Calculated properties

1. a shorted capacitor of polar (Pca21) Hf0.5Zr0.5O2 (001) between Mo(110) electrodes, 8 cation planes thick, ordered alloy, bcc Mo strained to fit the film, single domain, polarization counted from cubic fluorite, with Sn in place of all the outermost cations at its top interface, polarized away from the top interface: RPBE on r²SCAN+rVV10 geometries (remark: not checked against measurements; an interface reacted) top-interface n-type SBH change from its stoichiometric value 0.79 eV
2. metal-ferroelectric-metal stack of (111)-oriented Pca2_1 Hf$_{0.5}$Zr$_{0.5}$O$_{2}$ and Ir(111) electrodes at zero bias, 6 cation planes thick, ordered alloy, fcc Ir strained to fit the film, abrupt single-domain model, polarization counted from cubic fluorite, with 1/2 O added and 1/2 H added for each outermost cation at its top interface, polarized away from the top interface: PBEsol on r²SCAN+rVV10 geometries (remark: not checked against measurements) top-interface n-type SBH change from its stoichiometric value 0.40 eV
3. orthorhombic (Pca2_1) Hf$_{0.5}$Zr$_{0.5}$O$_{2}$(001) ferroelectric capacitor with Ti-terminated TiN(111) electrodes at zero bias, 8 cation planes thick, ordered alloy, rock-salt TiN strained to fit the film, abrupt single-domain model, polarization counted from cubic fluorite, with Zr in place of all the outermost cations at its top interface, polarized toward the top interface: RPBE on r²SCAN+rVV10 geometries (remark: not checked against measurements; electrons in the film probably pin an interface's barrier; the reference film became distorted at an interface) top-interface n-type SBH change from its stoichiometric value -0.01 eV
4. MFM capacitor at V = 0 (film: Pca21 Hf$_{0.5}$Zr$_{0.5}$O$_{2}$ (001), both electrodes: W (110)), 8 cation planes thick, ordered alloy, bcc W strained to fit the film, abrupt single-domain model, polarization counted from cubic fluorite, with Zr in place of all the outermost cations at its top interface, polarized toward the top interface: PBEsol on r²SCAN+rVV10 geometries (remark: not checked against measurements) top-interface n-type SBH change from its stoichiometric value 0.08 eV